DFT results

C interstitial near the nitrided SiO$_2$/4H-SiC interface on the polar faces, 0.6 Å into the amorphous SiO2 from interface 2, the C face, (000-1), of 4H-SiC against nitrided SiO2, bonded to 1 C + 3 Si at charge +2, bonded to 1 C + 2 Si at charge -4 by HSE06 hybrid DFT (remark: one site in one model; one charge is only metastable; includes a wider rearrangement of the stack; its rebonding leaves an atom further out short of a bond; the defect moves or rebonds away from this site; this method missed its lab check; includes rebonding) → optical transition level for charge -2 → -1 above E$_V$ of 4H-SiC 1.63 eV, reorganization energy in the final charge state, q = -2 → -1 2.23 eV, 1D configuration coordinate offset ΔQ, charge states -1/-2 15.5 amu^½ Å